Simulation summary

With r2SCAN+U+rVV10, we obtain for Fr4CoO4 (C2/m, no. 12) a 3d-projected electron count per Co site in the occupied bands of 6.8, a centre of gravity of the occupied Co 3d states with respect to the top of the valence band of -4.65 eV, a 2p-projected electron count per O site in the occupied bands of 5.1 and a centre of gravity of the occupied O 2p states with respect to the top of the valence band of -1.87 eV. Calculations on Sr2YPtO6 (P21/c) with r²SCAN yield a shear modulus μ of 61.1 GPa, an elastic modulus of 161 GPa, a ν of 0.32, a crystallographic density Dx of 6.69 g cm⁻³, a B of 149 GPa and a universal elastic anisotropy (AU) of 0.30. Calculations on Ti8MnSi2 (Immm) with r²SCAN yield a max. atomic-sphere spin moment ms of 0.74 μB. Calculations on C14H12N2O4Pb (P-1, no. 2) with r2SCAN+rVV10 yield a bulk elastic modulus of 17 GPa.